Simulation summary

non-crystalline SiO2 carrying 4.1 OH per nm² of surface, N atom (in C2H6NSi; bonded to 2 C and Si; accepting an H bond from O) of the adsorbed product of the step O-SiH(NMe2)2* → O-SiH(NMeCH2)* + HNMe2 (earlier: SiH(NMe2)3 binds at O-H and loses NMe2 as HNMe2), coverage 0.69 per nm²
functional: HSE06 ΔSCF on r2SCAN+rVV10 geometries
remark: its lab check passed, but had no case like this; one small patch, and a learned potential made the glass; the surface is metastable, as it has a lower form; the product may have lower forms
N 1s XPS binding energy referred to the vacuum level of the surface before adsorption and calibrated to a single measured peak: 404.62 eV

heavily doped β-Ga2O3 (C2/m) in which W occupies 2.5% of the Ga positions (N_W = 9.5×10²⁰ cm⁻³), periodic array of neutral dopants, site beside 6 O, at the undoped r2SCAN lattice, no spin-orbit coupling
functional: TASK on r2SCAN geometries
remark: not checked against measurements
mean energy of the minority-spin W d level in the conduction band (above the valence band edge): 7.20 eV
bottom of the minority-spin W d level in the conduction band (above the valence band edge): 6.92 eV
top of the minority-spin W d level in the conduction band (above the valence band edge): 7.54 eV
electron occupancy of the spin-down (minority) W d level in the conduction band: 0.0 %
share on W of the minority-spin W d level in the conduction band: 52 %

the gas-phase reaction HfCp2Me2 + H2O → HfCpMe2(OH) + CpH
functional: transition-state theory on CCSD(T)//PBE0-D3(BJ)
remark: not checked against measurements; the barrier from the reactants' complex may be much higher
common logarithm of the pseudo-unimolecular rate constant in s⁻¹ at 200 °C with the co-reactant at 100 Pa: -8.0
common logarithm of the pseudo-unimolecular rate constant in s⁻¹ at 300 °C with the co-reactant at 100 Pa: -6.1
common logarithm of the pseudo-unimolecular rate constant in s⁻¹ at 400 °C with the co-reactant at 100 Pa: -4.7

two-atom system of uncharged O and Ge in free space, lowest electronic state found, relative to the separate atoms
functional: scalar-relativistic r2SCAN
remark: not checked against measurements
interaction energy at a separation of 0.15 Å: 8665.6 eV
interaction energy at a separation of 0.2 Å: 4935.2 eV
interaction energy at a separation of 0.25 Å: 3122.8 eV
interaction energy at a separation of 0.3 Å: 2112.8 eV
interaction energy at a separation of 0.35 Å: 1431.1 eV
interaction energy at a separation of 0.4 Å: 988.3 eV

InTi2C MAX phase
functional: TASK
remark: not checked against measurements
SF, summed over both spins: 15.4 Å⁻²
⟨vF⟩: 5.61 ×10⁵ m/s
N(EF): 0.266 states/(eV atom)

Cl loss from SiCl3OCH(CH2N(CH3)2)(CH3)* to give SiCl2OCH(CH2N(CH3)2)(CH3)* + Cl* on the Ni-terminated (100) facet of δ-Ni2Si (axis order b < a < c)
functional: optB88-vdW//rev-vdW-DF2
remark: the same calculation in rev-vdW-DF2 missed its lab check; it probably has a faster way to split; DFT didn't follow the whole path
barrier height from the adsorbed reactant to the transition state: 0.35 eV
ETS − E(gas-phase reactant): -1.53 eV

La–Al co-doped polar o-phase Hf0.5Zr0.5O2 (Pca2_1) with La on 6.25% and Al on 6.25% of cation sites, compensated by vacancies on 3.12% of O sites, stress-free, one quasi-random Hf14Zr14La2Al2O62 cell, single domain, axis 1 the long one and 3 along the polarization as counted from fluorite
functional: r2SCAN meta-GGA
remark: not checked against measurements; the polar phase is strongly distorted
elastic modulus C44: 59 GPa
elastic modulus C55: 43 GPa
elastic modulus C66: 69 GPa

gaseous SnF(dmamp), name: (1-dimethylamino-2-methyl-2-propoxo)fluorotin
functional: binary-encounter-Bethe (BEB) theory on Hartree-Fock orbitals with an ωB97M-V threshold
remark: not checked against measurements
total ionization cross section at an incident electron energy of 70 eV: 22.5 Å²
total ionization cross section at an incident electron energy of 100 eV: 22.3 Å²
total ionization cross section at an incident electron energy of 200 eV: 18.1 Å²
total ionization cross section at an incident electron energy of 500 eV: 10.9 Å²
total ionization cross section at an incident electron energy of 1000 eV: 6.63 Å²

adsorption structure of OH on bare, non-hydroxylated m-HfO2(-111), coverage 0.76 per nm², intact
functional: rev-vdW-DF2//r2SCAN+rVV10
remark: not checked against measurements
ΔE_ads (negative means binding): -1.98 eV

WOCl4* + H* → WOCl3* + HCl* on Si-terminated tetragonal WSi2(112)
functional: RPBE//rev-vdW-DF2
remark: this method puts whole depositions too far uphill; the surface itself rearranges
reaction energy with each species adsorbed separately: 0.78 eV

CoCl2(10-14), reaction Co(PEt3)* + 2 Cl* → Co vacancy + CoCl2(PEt3)(g) at a top Co atom (originally bonded to 5 Cl), 1.49 nm² cell
functional: RPBE//r2SCAN+rVV10
remark: not checked against measurements; another spin state is close in energy
energy cost of releasing the etch product from the surface into the gas phase: 0.18 eV

gas-phase ion-pair formation e⁻ + i-C3F7 → CF3CCF3⁺ (rearranged) + F⁻ + e⁻, parent molecule: heptafluoroisopropyl radical
functional: PBE0-D3(BJ)//ωB97X-D3(BJ)
remark: not checked against measurements
thermochemical onset at 0 K: 9.87 eV

amorphous In-Ga mixed oxide with a molar In-to-Ga ratio of 3:1, O atom (bonded to 2 In and 1 Ga; 2.44 Å from the defect) at an O vacancy holding two H (charge 0; as two H on metals; the missing O was bonded to 1 In and 2 Ga; nearest metals Ga at 1.8 Å, In at 2.2 Å, Ga at 2.5 Å, Ga at 2.9 Å and Ga at 3.5 Å)
functional: HSE06 on r2SCAN geometries
remark: such values missed their lab check; a learned potential made the glass
¹⁷O C_Q: 4.73 MHz

the reaction Co(acac)3(g) + SiCl4(g) + 7/2 H2(g) → CoSi(s) + 6 C2H4(g) + 3 CO2(g) + 4 HCl(g), acac: acetylacetonate
functional: optB88-vdW//rev-vdW-DF2
remark: this method missed its lab check, putting depositions too far uphill
E_elec(products) − E_elec(reactants): 6.30 eV
Gibbs free energy of reaction at 200 °C and 1 bar partial pressure of each gas: 0.13 eV
Gibbs free energy of reaction at 300 °C and 1 bar partial pressure of each gas: -1.10 eV
Gibbs free energy of reaction at 400 °C and 1 bar partial pressure of each gas: -2.30 eV

atomic H adsorbed on Ru(0001) precovered with 0.6 cymene per nm², 1.59 nm² cell, cymene: p-cymene
functional: RPBE//rev-vdW-DF2
remark: the same calculation in rev-vdW-DF2 missed its lab check on clean surfaces; the clean surface's cell may differ in width
shift in adsorption energy vs. the clean surface (positive if weaker): 0.06 eV

cubic InPtLi2 in F-43m, cubic, (111) top surface, current in that plane and perpendicular to [10-1], single crystal with fully diffuse surfaces
functional: r2SCAN + a Boltzmann size-effect model
remark: not checked against measurements; its bulk resistivity comes from a calculation that missed its lab check
ρ(295 K) of a square wire, w = h = 5 nm: 26.6 μΩ·cm
ρ(295 K) of a square wire, w = h = 10 nm: 17.6 μΩ·cm
ρ(295 K) of a square wire, w = h = 20 nm: 13.0 μΩ·cm

wurtzite-structure ZnO containing 16.7 at.% lithium and 16.7 at.% boron relative to total cations, stress-free, one quasi-random Zn32Li8B8O48 cell
functional: GGA-PBEsol
remark: not checked against measurements
static k value perpendicular to the c-axis at fixed strain: 10.01
ε∥(0) for E ∥ c at fixed strain: 10.60

vacancy-compensated Y-doped Pca2₁ Hf0.25Zr0.75O2, Y on 12.5% of cation sites and vacancies on 3.12% of O sites, stress-free, one quasi-random Zr21Hf7Y4O62 cell
functional: r2SCAN+rVV10
remark: a more distorted form of the stress-free polar phase is lower
average clamped static dielectric constant: 25.2
clamped static relative permittivity along a (long axis): 21.6
ε22^S (static): 24.3
polar-axis (c) static dielectric constant, strain-clamped: 29.9

Si DB with Si_2O backbonding near the interface of HfO2/SiO2/Si(001), 0.6 Å into the Si from interface 1, the upper (001) face of Si against SiO2, total charge 0, reaction: Si-H → H in one of that atom's back bonds
functional: r2SCAN meta-GGA
remark: one path at one site in one model; the end is hardly a minimum; the same calculation in HSE06 missed its lab check
reverse energy barrier: 0.00 eV
reaction energy, ΔE: 2.12 eV

reaction Rh(Me-amd)(CO)2* → Rh(CO)2* + Me-amd* on Si-terminated MnP-type RhSi(011) (axes b < a < c), Me-amd: N,N'-dimethylacetamidinate
functional: harmonic transition-state theory on optB88-vdW//rev-vdW-DF2
remark: the same calculation in rev-vdW-DF2 missed its lab check on barriers; no saddle, as the path falls straight to the products
lg(k_fwd/s⁻¹) at 200 °C: 12.5
lg(k_fwd/s⁻¹) at 300 °C: 12.5
lg(k_fwd/s⁻¹) at 400 °C: 12.5
log10 γ at 300 °C, γ = reaction probability per gas-surface collision: 0.0

alpha-Al2O3 in R-3c, rhombohedral, interstitial Zn atom, charge +2, no free-carrier scattering, averaged over directions
functional: HSE06 (partly with r2SCAN force constants) + T-matrix and Boltzmann transport
remark: the same calculation in r2SCAN missed its lab check on dopants that give free carriers; the defect's scattering is probably a little low
lattice contribution to the thermal conductivity at 300 K with 1 × 10¹⁷ defects per cm³: 37.3 W/m·K
lattice thermal conductivity (LTC) with 1 × 10^18 defects/cm^3 at T = 300 K: 37.2 W/m·K
phonon thermal conductivity at 300 K and a defect density of 1 × 10¹⁹ cm⁻³: 35.8 W/m·K
lattice heat conductivity for 1 × 10²⁰ defects per cubic centimetre at 300 K: 27.8 W/m·K
κL at 300 K with 1 × 10²¹ defects/cm³: 14.1 W/m·K

amorphous In-Zn oxide (In:Zn = 1:3), Zn atom (bonded to 4 O; 2.30 Å from the defect) at interstitial H (charge -1; as a hydroxyl; nearest metals Zn at 2.3 Å, Zn at 2.3 Å, Zn at 2.4 Å, Zn at 2.5 Å and Zn at 2.7 Å)
functional: r2SCAN meta-GGA
remark: not checked against measurements; a learned potential made the glass; it may ionize in a larger cell; metals trap two of the electrons, and in HSE06 such forms are almost never as stable as charge +1; includes a lasting rearrangement of the glass; without the cell's charged background, about 0.2 eV higher per unit of positive charge; with the core hole its sign may differ
ΔEB(Zn 1s, initial state) with respect to the pristine-film Zn average: -0.25 eV
defect-induced initial-state shift in the Zn 1s binding energy of the same atom: -0.47 eV

AlAs, substitutional Sn on the As site
functional: DD-RSH-CAM
remark: a charge may not be stable; this method missed its lab check
(+2/+1) double donor level above the valence band: 0.05 eV
(+2/+1) double donor level below the conduction band: 2.19 eV

gas-phase dissociative electron attachment e⁻ + GeH2Ph → GeH2 + Ph⁻
functional: r2SCAN-D4//ωB97X-D3(BJ)
remark: not checked against measurements
thermochemical onset at 0 K: 1.82 eV